First-principles data

PdRhTi4 (P4/mmm) ((001) biaxial strain, ε_∥ = -3%, ε_⊥ = 0) was studied in SCAN, where its N(E) within ~0.2 eV of E_F equals 0.548 states/eV per atom.